Simulation summary

When a single Bi adatom on bare β-Mo2N(001) is calculated with r²SCAN+rVV10 (remark: this method missed its lab check on metal adatoms; the slab's magnetism may be an artefact), the adatom binding energy relative to the free atom (negative = bound) is -4.181 eV.